Calculated properties

With Boltzmann equation in PET-MAD, on a structure that the potential relaxed and DFT didn't, we obtain for scheelite calcium tungstate (temperature: 300) an off-diagonal fraction κ$_{OD}$/κ$_{L}$ at 300 K (phonon Boltzmann transport, MLFF) of 13.83 %, a MLIP-BTE ratio of four-phonon to total scattering for heat-conducting modes at T = 300 K of 5.4 %, a Λ at κ$_{cum}$/κ$_{L}$ = 0.5 (MLP-based phonon BTE, 300 K) of 9.0 nm, a lattice contribution to the a-axis thermal conductivity at 300 K (MLFF + BTE) of 2.88 W/m-K, a BTE-calculated LTC along the b axis at 300 K using a machine-learning force field (MLFF) of 2.88 W/m-K and a phonon thermal conductivity along the c axis at 300 K from the BTE with an ML potential of 2.46 W/m-K. When it is measured, the thermal conductivity is 4.6 W/(m K) (single crystal).

Calculations on TlCu4S3 (P4/mmm) with r2SCAN yield a calculated band gap of 0.00 eV.